Computed values

compound	system	method	remark	shortest N_ads–Zr_surf bond distance [Å]	largest Si-N bond length change, adsorbed minus free molecule [Å]	largest C-N bond length change, adsorbed minus free molecule [Å]	largest C-H bond length change, adsorbed minus free molecule [Å]
SiMe3(NMe2) adsorbed on fluorinated monoclinic ZrO2(-111), with 18.0 F per nm²	molecularly adsorbed at 0.75 per nm²	r2SCAN+rVV10	the surface is metastable, as it has a lower form; a bond of the surface opens	2.60	0.120	0.046	-0.016